First-principles data

formula; system; functional; remark; length of the new Hf-F bond in the product [Å]; length of the new O-H bond in the product [Å]
chlorinated monoclinic HfO2(-111), with 2.3 terminal Cl and 6.9 bridging Cl per nm²; etch step *HfCl3 + *O + HF(g) + H2O(g) → *HfCl3-F + *O-H + H2O(g) (HF splitting its H-F bond over HfCl3 and O, with H2O as the proton's relay), 1.31 nm² cell; r2SCAN+rVV10; includes the strain of a crowded layer; 1.94; 1.00